DFT results

r2SCAN+D3(BJ)-ATM gives hydrogen replacing oxygen in scheelite-type SrMoO<sub>4</sub> in I4<sub>1</sub>/a (with 12.5% hydrogen) a calculated maximum bandgap in the neighbourhood of the Fermi energy of 2.858 eV and a calculated ε(lowest unoccupied) − ε(highest occupied) of 0.941 eV.
HSE predicts that a neutral Y interstitial in YScN2 in C2/m (32-atom cell, from the pure elements) (remark: doubtful: it includes the strain energy of another functional's geometry) has a defect formation enthalpy ΔH<sub>f</sub> of 8.25 eV.
HSE gives Se substituting for S in Ag3SF2 in C2/m (1 in 5) an electronic density of states near the Fermi level (within about 0.4 eV) of 0.180 states/eV per atom.
r²SCAN predicts that silicon replacing germanium in hexagonal Y<sub>5</sub>Ge<sub>3</sub>C in P6<sub>3</sub>/mcm (1-in-12 replacement) has a lattice parameter along the a axis of 8.478 Å, a unit cell dimension c of 6.518 Å, a doped-site bond distance d<sub>avg</sub>, averaged over the 7 nearest neighbours of 3.030 Å and a change in cell volume per atom of -0.124 %.
r²SCAN predicts that gallium replacing silicon (5-fold site) in tetragonal yttrium niobium iridium silicide (Y<sub>2</sub>NbIr<sub>4</sub>Si<sub>3</sub>) in P-4m2 (1-in-12 replacement) has a substitution energy E<sub>sub</sub> of 0.97 eV.
HSE predicts that zinc replacing gallium in tetragonal LaAu<sub>5</sub>Ga<sub>2</sub>Sn intermetallic in P4/mmm (1-in-8 replacement) has an electronic density of states near the Fermi level (within about 0.4 eV) of 0.344 states/eV per atom.
HSE gives a (0001) thin film of CoCu<sub>4</sub> intermetallic (~10 Å thick ({111} of the parent cubic lattice), outermost Cu replaced by Ag) (remark: doubtful) a WF of 4.52 eV.
r2SCAN+rVV10 predicts that a neutral oxygen interstitial in tetragonal Ti<sub>2</sub>Pt intermetallic in I4/mmm (27 atoms per supercell, pure elements as reference) has a defect formation enthalpy ΔH<sub>f</sub> of -4.44 eV.
mBEEF predicts that a (100) thin film of tantalum tungsten carbide (Ta<sub>4</sub>WC<sub>5</sub>) (~14 Å thick ({211} of the parent cubic lattice), outermost Ta replaced by Nb) has an electronic density of states near the Fermi level (within about 0.2 eV) of 0.432 states/eV per atom.
HSE gives a (110) thin film of RhNiAl<sub>2</sub> intermetallic (approx. thickness 12 Å, Ga instead of the outermost Al) a calculated electronic band gap of 0.00 eV.
r²SCAN gives the neutral germanium self-interstitial in monoclinic lanthanum platinum germanide (La<sub>3</sub>Pt<sub>4</sub>Ge<sub>2</sub>) in C2/m (cell size N<sub>atoms</sub> = 27) an electronic density of states near the Fermi level (within about 0.4 eV) of 0.512 states/eV per atom.
r²SCAN predicts that a neutral molybdenum vacancy (site 2 of 3) in monoclinic Mo<sub>5</sub>Ag intermetallic in C2/m (cell size N<sub>atoms</sub> = 36) (remark: doubtful: the result may have an error that comes from the set-up or the analysis) has a mean outward relaxation of the nearest neighbours around the defect of 0.007 Å.
GGA-PBEsol gives a (100) slab of tetragonal HfAuAg intermetallic in P4/nmm (10.3 Å thick film) (remark: doubtful) an electronic density of states near the Fermi level (within about 0.2 eV) of 0.518 states/eV per atom.
GGA-PBEsol predicts that a neutral manganese vacancy in tetragonal magnesium manganese silicide (MgMnSi) in P4/nmm (24 atoms per supercell, pure elements as reference) has a defect formation enthalpy ΔH<sub>f</sub> of 1.77 eV.
r²SCAN predicts that a neutral palladium antisite on the tellurium site in cubic palladium telluride (Pd<sub>7</sub>Te) in Fm-3m (32-atom supercell, Te-rich conditions) has a defect formation enthalpy ΔH<sub>f</sub> of 0.88 eV.
HSE gives orthorhombic Ca<sub>3</sub>Zn<sub>4</sub> intermetallic in Immm an electronic density of states near the Fermi level (within about 0.4 eV) of 0.564 states/eV per atom.